Q: What does HSE06 on r²SCAN geometries give for an O atom (bonded to 1 In and 2 Ga; 3.67 Å from the defect) at interstitial H (charge -1; as a hydroxyl; nearest metals Ga at 2.4 Å, Zn at 2.6 Å, In at 2.8 Å, In at 2.9 Å and Ga at 3.2 Å) in amorphous In-Ga-Zn oxide (In:Ga:Zn = 1:4:1) (remark: such values missed their lab check; a learned potential made the glass; metals trap two of the electrons, and in HSE06 such forms are almost never as stable as charge +1)?
A: The quadrupole coupling C_Q of ¹⁷O is 5.38 MHz.

Q: What does PBEsol give for interstitial Cu in β-Ga2O3 (C2/m) (in the lowest form on its migration path) (remark: not checked against measurements)?
A: The relaxation volume (charge +1, Fermi level at the valence band top) is 11.4 Å³ and the relaxation volume (charge +1, Fermi level at the conduction band bottom) is 18.7 Å³.

Task: estimate the rev-vdW-DF2 result for the reaction CHOH* → HCO* + H* on Co(0001) (remark: this method missed its lab check).
Answer: activation barrier from the adsorbed reactant 0.77 eV

Q: What does ωB97M-V//ωB97X-D3(BJ) give for the gas-phase dissociative ionization e⁻ + RuCl2Br2 → RuCl2Br⁺ + Br + 2 e⁻ (remark: not checked against measurements; a ground state's spin is unsure)?
A: The thermochemical threshold energy at 0 K is 11.39 eV.